Calculated properties

According to HSE06 (relaxed in HSE06), interstitial H in non-crystalline InGaZnO4 (averaged over sites) (remark: a learned potential made the glass; probably too shallow; leaves out levels buried in the valence band, so may be too shallow) has a filled Kohn-Sham level of H relative to the conduction band minimum (charge -1) of -2.08 eV. At the HSE06 (relaxed in HSE06) level, interstitial H in amorphous Ga-Zn oxide (Ga:Zn = 1:5) (mean over sites) (remark: a learned potential made the glass; probably too shallow; leaves out levels buried in the valence band, so may be too shallow) shows a filled Kohn-Sham level of H relative to the conduction band minimum (charge -1) of -2.07 eV. At the DFT (r2SCAN) level, interstitial H in non-crystalline In-Ga oxide of metal ratio In:Ga = 3:1 (averaged over sites) (remark: a learned potential made the glass; probably too shallow; leaves out levels buried in the valence band, so may be too shallow; some of its traps are shallow in r2SCAN, and may ionise in a larger cell) shows a filled Kohn-Sham level of H relative to the conduction band minimum (charge -1) of -0.88 eV. According to DFT (r2SCAN), interstitial H in non-crystalline In-Ga oxide of metal ratio In:Ga = 1:1 (averaged over sites) (remark: a learned potential made the glass; probably too shallow; leaves out levels buried in the valence band, so may be too shallow) has a filled Kohn-Sham level of H relative to the conduction band minimum (charge -1) of -1.30 eV.